intermetallic Zr₂Al₃ in No. 43, after r2SCAN structural relaxation, unit cell with c < a < b by HSE06 hybrid DFT => ballistic conductance per area (across the (111) plane) 0.422 ×10¹⁵ S/m²
Mo3CoB3 in Cmcm, r2SCAN structure, axes a < b < c by r²SCAN + SOC => ballistic conductance per area (across the (001) plane) 0.491 ×10¹⁵ S/m², ballistic conductance per area (across the (100) plane) 0.476 ×10¹⁵ S/m², ballistic conductance per area (across the (010) plane) 0.364 ×10¹⁵ S/m², ballistic conductance per area (across the (110) plane) 0.469 ×10¹⁵ S/m², ballistic conductance per area (across the (101) plane) 0.479 ×10¹⁵ S/m², ballistic conductance per area (across the (011) plane) 0.431 ×10¹⁵ S/m²